Computed values

Crystal & Symmetry & Method & Theoretical bandgap energy [eV] \\
\hline
As1 Br5 Cl1 Mg1 Rb1 & P1 & hybrid DFT (HSE06) & 4.0 \\
Ba4 Ca2 Hf1 O8 & I4/mmm & DFT (r2SCAN) & 3.1 \\